DFT results

transition-state theory on optB88-vdW//r2SCAN+rVV10 gives the reaction C11H19O2* + H2O → Hthd + OH* at a full inhibitor layer of 2,2,6,6-tetramethyl-3,5-heptanedione (enol) (bound by Hthd → C11H19O2* + ½ H2; 1.3 per nm²) on bare tungsten(110) (at a gas pressure of 10 Pa, in a 1.48 nm² simulation cell) (remark: r2SCAN+rVV10 missed its lab check on layers' densities and losses) an Arrhenius activation energy for desorption of the gaseous product at 250 °C of 2.51 eV and a log10 of the rate coefficient for desorption of the gaseous product in s⁻¹ at 250 °C of -2.8.

transition-state theory on rev-vdW-DF2//r2SCAN+rVV10 predicts that the reaction Ru(tmm)(CO)3 → Ru(tmm)(CO)2* + CO (Ru(tmm)(CO)3 = tricarbonyl(trimethylenemethane)ruthenium) at a full inhibitor layer of bis(dimethylamino)dimethylsilane (bound by SiMe2(NMe2)2 + H* → SiC4H12N* + C2H7N; 1.8 per nm²), less one molecule per cell, on amorphous Al2O3 with 7.2 OH per 100 Å² of surface (at a gas pressure of 10 Pa, in a 1.11 nm² simulation cell) (remark: not checked against measurements; one patch of a glass that a learned potential made; the slab has a lower form; with estimated vibrations) has an Arrhenius activation energy for desorption of the gaseous product at 250 °C of 0.25 eV and a log10 of the rate coefficient for desorption of the gaseous product in s⁻¹ at 250 °C of 12.2.

transition-state theory on rev-vdW-DF2//r2SCAN+rVV10 predicts that the reaction [C2H5O]* + Hf(NMe2)4 → NMe2* + [C2H5O]Hf(NMe2)3 (Hf(NMe2)4 = tetrakis(dimethylamido)hafnium) at a full inhibitor layer of ethanol (bound by EtOH + OH* → C2H5O* + H2O; 3.4 per nm²) on amorphous MoO3 with 4.1 OH/nm² (model of the native oxide on Mo) (at a gas pressure of 10 Pa, in a 1.46 nm² simulation cell) (remark: not checked against measurements; one patch of a glass that a learned potential made; with estimated vibrations) has an Arrhenius activation energy for desorption of the gaseous product at 250 °C of 0.97 eV and a log10 of the rate coefficient for desorption of the gaseous product in s⁻¹ at 250 °C of 10.2.

transition-state theory on HSE06-D3(BJ)//r2SCAN+rVV10 gives the reaction C4H12NOSi* + H2 → C4H13NOSi + H* at a full inhibitor layer of bis(dimethylamino)dimethylsilane (bound by SiMe2(NMe2)2 + H* → SiC4H12N* + C2H7N; 2.3 per nm²) on hydroxylated m-ZrO2(-111) surface (4.5 bridging OH/nm²) (at a gas pressure of 10 Pa, in a 1.33 nm² simulation cell) (remark: r2SCAN+rVV10 missed its lab check on layers' densities and losses; other bonds change too; with estimated vibrations) an Arrhenius activation energy for desorption of the gaseous product at 250 °C of 1.31 eV and a log10 of the rate coefficient for desorption of the gaseous product in s⁻¹ at 250 °C of 8.6.